First-principles data

## Im-3m W(110) on I-42d CuAlTe2(001), fit 2
r2SCAN+rVV10 results
shortest distance across: 2.61 Å
interface dipole: -0.659 eV

## Pd3S(001)/BeS(110) junction
r2SCAN+rVV10 results
shortest distance across: 2.21 Å
interface dipole: -0.0651 eV

## Ga(111)/CaS(100) junction
r2SCAN+rVV10 results
shortest distance across: 2.42 Å
interface dipole: 1.66 eV

## R-3m PdCoO2(01-12) on P21/c HfO2(11-1)
r2SCAN+rVV10 results
shortest distance across: 1.86 Å
interface dipole: 0.0121 eV

## Zr(0001)/NiSi(111) junction, lattice match 4
r2SCAN+rVV10 results
shortest distance across: 2.49 Å

## Fd-3m Si(100) on I-42d CaGeN2(001)
r2SCAN+rVV10 results
shortest distance across: 1.71 Å

## MnAs(10-10)/ZnSe(100) junction
r2SCAN+rVV10 results
shortest distance across: 2.45 Å
interface dipole: -1.43 eV

## Au(111)/CuAlTe2(110) junction, lattice match 2
r2SCAN+rVV10 results
shortest distance across: 2.55 Å
interface dipole: 0.783 eV

## NbIr3(100)/CaZrO3(010) junction
r2SCAN+rVV10 results
shortest distance across: 2.02 Å
interface dipole: 1.52 eV

## NiSb(10-11)/ZnSe(100) junction
r2SCAN+rVV10 results
shortest distance across: 2.34 Å
interface dipole: -0.309 eV

## ScSe(100)/K2S(111) junction
r2SCAN+rVV10 results
shortest distance across: 3.35 Å
interface dipole: 0.433 eV

## NbIr(110)/SmSF(001) junction
r2SCAN+rVV10 results
shortest distance across: 2.41 Å
interface dipole: -0.497 eV

## I-4 Zr3Te(100) on Fm-3m CaF2(110)
r2SCAN+rVV10 results
shortest distance across: 2.23 Å
interface dipole: 1.78 eV

## LaZn5(0001)/YGe3(010) junction
r2SCAN+rVV10 results
shortest distance across: 2.40 Å

## Fm-3m Pd(100) on Fm-3m LiF(100)
r2SCAN+rVV10 results
shortest distance across: 2.57 Å
interface dipole: 1.40 eV

## Co2FeAl(100)/MgAl2O4(100) junction, lattice match 2
r2SCAN+rVV10 results
shortest distance across: 1.75 Å

## Al(110)/MgAl2O4(110) junction
r2SCAN+rVV10 results
shortest distance across: 1.75 Å
interface dipole: 0.620 eV

## TiN(100)/K2O(111) junction
r2SCAN+rVV10 results
shortest distance across: 2.93 Å
interface dipole: 0.936 eV

## Ta2GaC(0001)/MgO(100) junction
r2SCAN+rVV10 results
shortest distance across: 2.48 Å
interface dipole: 2.58 eV

## Fe4N(110)/YAlO3(001) junction
r2SCAN+rVV10 results
shortest distance across: 1.89 Å
interface dipole: -0.464 eV

## YZn(100)/ZrGeO4(001) junction
r2SCAN+rVV10 results
shortest distance across: 2.31 Å
interface dipole: -0.521 eV

## Hf2Si(101)/MgGeN2(100) junction
r2SCAN+rVV10 results
shortest distance across: 1.91 Å
interface dipole: -0.391 eV

## SrTiO3(100)/Si(100) junction, lattice match 4
r2SCAN+rVV10 results
shortest distance across: 1.70 Å
interface dipole: -1.10 eV

## Ag2ZnSiS4(010)/Si(111) junction
r2SCAN+rVV10 results
shortest distance across: 2.29 Å

## C2/m CuAl(11-2) on Fm-3m CaO(100)
r2SCAN+rVV10 results
shortest distance across: 1.84 Å
interface dipole: 2.44 eV

## Au(110)/InN(11-20) junction
r2SCAN+rVV10 results
shortest distance across: 2.17 Å
interface dipole: 0.285 eV

## NiSb(10-11)/monoclinic ZrO2(111) junction
r2SCAN+rVV10 results
shortest distance across: 1.88 Å
interface dipole: 0.323 eV

## BaSnF6(11-20)/Si(111) junction, lattice match 2
r2SCAN+rVV10 results
shortest distance across: 1.66 Å

## Ti(10-10)/LuPO4(110) junction
r2SCAN+rVV10 results
shortest distance across: 2.22 Å
interface dipole: 0.639 eV

## In(001)/SrO(100) junction
r2SCAN+rVV10 results
shortest distance across: 2.48 Å
interface dipole: 2.30 eV

## β-MoTe2(001)/LiCl(100) junction
r2SCAN+rVV10 results
shortest distance across: 3.62 Å
interface dipole: 0.0497 eV

## Lu2Si2O7(110)/Si(111) junction
r2SCAN+rVV10 results
shortest distance across: 1.79 Å